Computed values

AuSb2O6 (P21/c) / r²SCAN / bandgap calculated with spin–orbit coupling (SOC) 0.00 eV
Ba2Au4InBi3 (P-4m2) / HSE / bandgap calculated with spin–orbit coupling (SOC) 0.00 eV
K4CoIr3S8 (R-3m) / HSE / bandgap calculated with spin–orbit coupling (SOC) 1.88 eV
LaRu2SnP (P4/nmm) / r²SCAN / bandgap calculated with spin–orbit coupling (SOC) 0.00 eV
PdPt4Te8 (R-3m) / HSE / bandgap calculated with spin–orbit coupling (SOC) 0.00 eV
AmTc2O8 (P-3m1) / r2SCAN+rVV10 / bandgap calculated with spin–orbit coupling (SOC) 0.00 eV
Sr3CaPt (C2/c) / r2SCAN+rVV10 / bandgap calculated with spin–orbit coupling (SOC) 0.00 eV
InSnSeI (P3m1) / r2SCAN+rVV10 / bandgap calculated with spin–orbit coupling (SOC) 0.00 eV
Pt2SbTe2 (P63/mmc) / HSE / bandgap calculated with spin–orbit coupling (SOC) 0.00 eV
Cu2Au (Cmcm) / r²SCAN / bandgap calculated with spin–orbit coupling (SOC) 0.00 eV
LaNb2Os2 (I4/mmm) / r²SCAN / bandgap calculated with spin–orbit coupling (SOC) 0.00 eV
Sc4AuZn3 (P4/mmm) / r²SCAN / bandgap calculated with spin–orbit coupling (SOC) 0.00 eV
Sc4AuAlC2 (P-6m2) / r²SCAN / bandgap calculated with spin–orbit coupling (SOC) 0.00 eV
Sr2Au4Sn3Bi (P-4m2) / r²SCAN / bandgap calculated with spin–orbit coupling (SOC) 0.00 eV
Sc6Fe2Au (Immm) / r²SCAN / bandgap calculated with spin–orbit coupling (SOC) 0.00 eV
Sr3RhSb2 (Pnma) / r2SCAN+rVV10 / bandgap calculated with spin–orbit coupling (SOC) 0.00 eV
HfNi5B2 (Immm) / r²SCAN / bandgap calculated with spin–orbit coupling (SOC) 0.00 eV
CoRh6Pt (C2/m) / r²SCAN / bandgap calculated with spin–orbit coupling (SOC) 0.00 eV
V2CSb (R-3m) / r²SCAN / bandgap calculated with spin–orbit coupling (SOC) 0.00 eV
MnPt8Ga2 (C2/m) / r²SCAN / bandgap calculated with spin–orbit coupling (SOC) 0.00 eV
Ce5PaN6 (C2/m) / r²SCAN / bandgap calculated with spin–orbit coupling (SOC) 0.00 eV
Sc2Ni3IrSi4 (P-4m2) / r²SCAN / bandgap calculated with spin–orbit coupling (SOC) 0.00 eV
La6NiIr2Pt (R3) / r²SCAN / bandgap calculated with spin–orbit coupling (SOC) 0.00 eV
RhPt2Ge4 (R-3m) / r²SCAN / bandgap calculated with spin–orbit coupling (SOC) 0.00 eV